Computed values

1. indium phosphide InP, Sb<sub>P</sub> defect: DD-RSH-CAM d<sub>NN</sub>(Sb–In) at q = 0 2.73 Å, magnitude of the Sb displacement from its lattice site for defect charge 0 0.01 Å
2. γ-InSe, Sb<sub>Se</sub> defect, 3a site, CN = 3 (In), d<sub>avg</sub> = 2.65 Å: hybrid DFT (HSE06) d<sub>NN</sub>(Sb–In) at q = 0 2.76 Å, magnitude of the Sb displacement from its lattice site for defect charge 0 0.32 Å, d<sub>NN</sub>(Sb–In) at q = -1 2.76 Å, magnitude of the Sb displacement from its lattice site for defect charge -1 0.41 Å